DFT results

According to r2SCAN, CrCo<sub>3</sub>Ni<sub>2</sub> [C2/m] has a DOS at the Fermi level of 0.72 per eV per atom.
According to r2SCAN, Zr2Ni2Ge [P4/mbm] has an optical reflectivity R at 450 nm of 54 %, an optical reflectivity R at 550 nm of 55 %, an optical reflectivity R at 633 nm of 54 % and an optical reflectivity R at 650 nm of 55 %.